GeTiO4 (Cmmm) was studied in DFT (PBE), where its lowest optical phonon at the zone centre (negative if imaginary) equals 66.49 cm⁻¹. Within DFT (PBE), TiVP2 (Imm2) (+2.4% biaxial strain in the (010) plane) is found to have a lattice constant a of 3.275 Å, a lattice constant b of 3.190 Å, a lattice constant c of 11.37 Å, a density of 4.493 g/cm³, a mean distance to the nearest neighbour of 2.451 Å and a shortest distance from P to its first shell of neighbours of 2.414 Å. Within DFT (PBEsol), Zr2Te3 (R-3) (+1% uniaxial strain along [0001]) is found to have a volume of 27 Å³/atom. Within PBEsol0, Cd3SSeTe (P3m1) (+1.5% biaxial strain in the (0001) plane) is found to have a calculated smallest direct gap of 1.221 eV. Zr2TiPdSi4 (Pm) was studied in DFT (PBEsol), where its density of states within about 0.2 eV of the Fermi level equals 0.594 states/eV per atom. A 2D sheet of CrPS4 was studied in DFT (PBEsol), where its lattice constant a equals 7.164 Å, its lattice constant b equals 10.79 Å, its mean distance to the nearest neighbour equals 2.107 Å, its height between the outermost atoms equals 3.629 Å, its shortest distance from Cr to its first shell of neighbours equals 2.362 Å and its longest distance from Cr to its first shell of neighbours equals 2.413 Å. BeSeO4 (I-4) was studied in DFT (PBEsol), where its electron effective mass equals 0.77 m_e. Within MACE-MPA-0 (machine-learned potential), WMoN2 (C2/m) (-1% uniaxial strain along [010]) is found to have an energy relative to the unstrained cell of 1.777 meV/atom and a uniaxial stress, positive in tension of -5.780 GPa. CoPtNi2Si4 (Pm) (+2.4% biaxial strain in the (001) plane) was studied in DFT (r2SCAN), where its longest distance from Co to its first shell of neighbours equals 2.789 Å and its strain normal to the (001) plane equals -2.047 %. Within DFT (r2SCAN), Sc2AlN3 (P-3m1) (-0.8% uniaxial strain along [0001]) is found to have a volume of 10 Å³/atom. Within MACE-MPA-0+D3(BJ) (machine-learned potential), ZnGa2S4 (R3m) is found to have an energy relative to the I-4 structure of 123.0 meV/atom. Within EAM (force field), FePtNi6 (Pmm2) is found to have a shear modulus (Hill average) of 65.07 GPa and a Young's modulus (Hill average) of 174.1 GPa.